First-principles data

GGA-PBEsol gives interstitial carbon in an amorphous HfO2–amorphous SiO2 dielectric stack between TiN(001) electrodes, O-rich by 1.7 atoms per nm² (in the electrode's outer plane at interface 1 (with the amorphous HfO2), 8.6×10¹³ per cm²) (remark: one site in one model; includes a wider rearrangement of the stack; only its sign was checked against measurements) a ΔΦe, positive for increasing effective work function of -0.01 eV.
r2SCAN meta-GGA predicts that C in place of N in the a-HfO2 stack between TiN(001) electrodes, with an added 5.2 O/nm² (interface 1, first electrode layer from the oxide, 1 hafnium and 5 titanium neighbours, N = 8.6×10¹³ cm⁻²) (remark: one site in one model; only its sign was checked against measurements) has a ΔΦe, positive for increasing effective work function of 0.09 eV.